According to r²SCAN+SOC, HfZrAsP (P63mc) has an electronic density of states near the Fermi level (within about 0.4 eV) of 0.263 states/eV per atom.
At the DFT-PBEsol level, hafnium on the titanium site (site 2 of 3) in ScTi5Co6 (C2/m) (on 1 of 10 sublattice sites) shows an electronic density of states near the Fermi level (within about 0.4 eV) of 1.023 states/eV per atom, a spin polarization near E_F of 8.39 % and a largest single-site spin moment (m_max) of 0.691 μ_B.
According to vdW-DF2, zinc on the magnesium site in BaCaMgAu2 (I-4m2) (on 1 of 5 sublattice sites) has an electronic density of states near the Fermi level (within about 0.4 eV) of 0.617 states/eV per atom.
At the r²SCAN+SOC level, titanium on the niobium site in NbRh2Pt (P4/mmm) (on 1 of 8 sublattice sites) shows an electronic density of states near the Fermi level (within about 0.4 eV) of 0.561 states/eV per atom.